First-principles data

The reaction O-H* + Ru(EtCp)2 → O-Ru(EtCp)* + EtCpH (Ru(EtCp)2 = bis(ethylcyclopentadienyl)ruthenium) at a full inhibitor layer of butyl(dimethylamino)dimethylsilane (bound by SiMe2(nBu)(NMe2) + H* → SiC6H15* + C2H7N; 2.1 per nm²) on a-SiO2 slab with 4.1 surface OH per nm² (in-plane cell area 1.45 nm², pressure of the gas 10 Pa) was studied in transition-state theory on ωB97M-V//r2SCAN+rVV10 (remark: not checked against measurements; an unconfirmed saddle; one patch of a glass that a learned potential made; the slab has a lower form; with estimated vibrations), where its Arrhenius activation energy at 250 °C, relative to the adsorbed state equals 2.81 eV, its log10 of the first-order rate constant for reaction of the adsorbed species, in s⁻¹, at 250 °C equals -16.0, its lg(k_rev/s⁻¹), T = 250 °C equals 8.2 and its log10 of the probability of reaction per gas-surface collision at 250 °C equals -27.0.